Simulation summary

tetragonal AgSc4Zn3 [P4/mmm, No. 123] by r2SCAN → average Sc Bader charge 1.47 e, average Ag Bader charge -1.54 e, average Zn Bader charge -1.45 e
trigonal CdMnO6Pu [P-31c, No. 163] by r²SCAN+U → average Cd Bader charge 1.44 e, average Mn Bader charge 1.99 e, average Pu Bader charge 2.67 e, average O Bader charge -1.02 e
tetragonal FRb3S [P4/mbm, No. 127] by r²SCAN+rVV10 → average Rb Bader charge 0.81 e, average S Bader charge -1.55 e, average F Bader charge -0.88 e
cubic FeInTa6 [Pm-3, No. 200] by r2SCAN → average Ta Bader charge 0.24 e, average Fe Bader charge -0.65 e, average In Bader charge -0.81 e
orthorhombic Cu13Pd3 [Amm2, No. 38] by r2SCAN → average Pd Bader charge -0.37 e, average Cu Bader charge 0.09 e
rhombohedral Fe9Mo2Nb [R-3m, No. 166] by r2SCAN → average Nb Bader charge 1.17 e, average Mo Bader charge 0.32 e, average Fe Bader charge -0.20 e
tetragonal B4Nb5Ru10Zn [P4/m, No. 83] by r2SCAN → average Nb Bader charge 1.35 e, average Ru Bader charge -0.59 e, average Zn Bader charge 0.20 e, average B Bader charge -0.27 e
monoclinic AsBa2Pd6Zn [C2/m, No. 12] by r2SCAN → average Ba Bader charge 1.33 e, average Pd Bader charge -0.45 e, average Zn Bader charge 0.22 e, average As Bader charge -0.18 e
CaScPt2Zn [I-4m2] by r2SCAN → average Ca Bader charge 1.44 e, average Sc Bader charge 1.59 e, average Pt Bader charge -1.57 e, average Zn Bader charge 0.10 e
orthorhombic Pt2RhTa [Amm2, No. 38] by r2SCAN → average Ta Bader charge 1.77 e, average Rh Bader charge -0.37 e, average Pt Bader charge -0.70 e
C2H9N5O7 [P-1] by r²SCAN+rVV10 → average C Bader charge 0.76 e, average H Bader charge 0.49 e, average O Bader charge -0.64 e, average N Bader charge -0.29 e
orthorhombic Br2CrO2V [Pmm2, No. 25] by r²SCAN+U+rVV10 → average Cr Bader charge 1.75 e, average V Bader charge 1.85 e, average O Bader charge -1.26 e, average Br Bader charge -0.54 e
ramsdellite O2Ti [Pnma, No. 62] by r2SCAN → average Ti Bader charge 2.35 e, average O Bader charge -1.17 e
orthorhombic Cu2Ge3Sc2 [Cmcm, No. 63] by r2SCAN → average Sc Bader charge 1.54 e, average Cu Bader charge -0.22 e, average Ge Bader charge -0.88 e
hexagonal RhSb [P63/mmc, No. 194] by r2SCAN → average Rh Bader charge -0.50 e, average Sb Bader charge 0.50 e
hexagonal C2GaNNb4 [P-6m2, No. 187] by r2SCAN → average Nb Bader charge 1.54 e, average Ga Bader charge -0.68 e, average C Bader charge -1.90 e, average N Bader charge -1.66 e